First-principles data

Calculations on LaMnHfO5 [P4/nmm] with r2SCAN+U yield a heat of formation of -3.15 eV/atom.
Calculations on NaPb3PmO5 [P2_1/m] with r2SCAN yield an average volume per atom of 19.7 Å³ per atom.